First-principles data

the gas-phase reaction Ta(OH)2F3 + H2O → Ta(OH)3F2 + HF was studied in ωB97M-V//ωB97X-D3(BJ) (remark: this method missed its lab check on activation energies; the saddle lies below the separated products), where its singlet TS enthalpy relative to isolated reactants (T = 298 K) equals 13.5 kJ mol⁻¹. the elementary step H2* → 2H* on Ir(111) in the presence of 7.8 NH* per nm² (supercell area of 1.03 nm²) was studied in harmonic transition-state theory on optB88-vdW//rev-vdW-DF2 (remark: the same calculation in rev-vdW-DF2 missed its lab check on clean surfaces' barriers; the layer has a lower arrangement that the search missed; the barrier may be too high, as the path starts above the reactants' lowest state; counts from the reactant's rearranged layer; the top may be too high, as its layer is in a higher form than the reactant's; the saddle is mainly another motion than the bond's breaking), where its log10 of the unblocked reaction probability per gas-surface encounter at 300 °C (no blocking by the layer) equals -5.4. Within G0W0@ωB97X-D3(BJ)//ωB97X-D3(BJ), gaseous TeH(NEt2) (name: (diethylamido)hydridotellurium) (remark: not checked against measurements) is found to have an EB of occupied level 2 (numbered from the HOMO, degenerate levels grouped) of 8.7 eV, an EB of occupied level 3 (numbered from the HOMO, degenerate levels grouped) of 10.9 eV, an EB of occupied level 4 (numbered from the HOMO, degenerate levels grouped) of 12.3 eV, an EB of occupied level 5 (numbered from the HOMO, degenerate levels grouped) of 12.8 eV, an EB of occupied level 6 (numbered from the HOMO, degenerate levels grouped) of 13.2 eV and an EB of occupied level 7 (numbered from the HOMO, degenerate levels grouped) of 13.7 eV. An O vacancy with added 2 H (charge +2; 0.6 Å into the amorphous Al2O3 from the interface; nearest its centre are H at 0.8 Å, H at 1.5 Å and Al at 2.1 Å) in a stack of amorphous Al2O3 on β-Ga2O3(-201) was studied in PBEsol on HSE06 geometries (remark: atoms' shifts narrowly missed their lab check; one small model of the interface; the glass has partly ordered; atoms move off their sites), where its initial-state O 1s XPS shift produced by the defect at a single atomic site 3.3 Å from its center equals 0.84 eV, its initial-state O 1s XPS shift produced by the defect at a single atomic site 3.4 Å from its center equals 0.44 eV, its initial-state O 1s XPS shift produced by the defect at a single atomic site 3.5 Å from its center equals 0.74 eV, its initial-state O 1s XPS shift produced by the defect at a single atomic site 3.6 Å from its center equals 0.61 eV, its initial-state Ga 2p XPS shift produced by the defect at a single atomic site 3.8 Å from its center equals 0.43 eV and its initial-state Ga 2p XPS shift produced by the defect at a single atomic site 3.9 Å from its center equals 0.52 eV. a near-interface V_O–H complex for a-Al2O3 on SnO(001) (2.7 Å deep in SnO, measured from interface 1) was studied in r²SCAN+rVV10 (remark: one site in one model; one charge is only metastable; includes a wider rearrangement of the stack; its depth differs with its charge; the same calculation in HSE06 missed its lab check), where its (0/-1) charge transition level above the VBM of SnO equals 0.65 eV. a heterobilayer with PtS2 on top of polar CuBiP2S6 (√3×√3 PtS2 on the Cu-free side of the 1×1 polar layer, rotated 30°, polar layer strained to match and polarized away from the interface) was studied in HSE06-D3(BJ) on r²SCAN+rVV10 geometries (remark: not checked against measurements), where its change in electrostatic potential from the vacuum below to the vacuum above equals -0.399 V. Within r²SCAN+rVV10, the etch step (*N)2(*NH)Si(NH2) + HBr(g) → (*N)2(*NH)SiBr + NH3(g) (HBr replacing NH2) on β-Si3N4(0001) with 6.0 NH2 and 6.0 NH per nm² (1.50 nm² cell) (remark: this method missed its lab check on barriers; a higher saddle may lie on the way; the saddle covers only a later part of the step) is found to have an E(TS) − E(adsorbed state) of 1.90 eV. GaMe3 adsorbed on GaAs(100)-(2×2), ending in As-S pairs (coverage 0.78 per nm², reacted: split into GaC2H6 (on As and S) and CH3 (on As), 1 Ga-C bond opened) was studied in ωB97M-V//r²SCAN+rVV10 (remark: not checked against measurements; other products may be lower), where its reactive adsorption energy from the gas (negative if exothermic) equals -2.23 eV.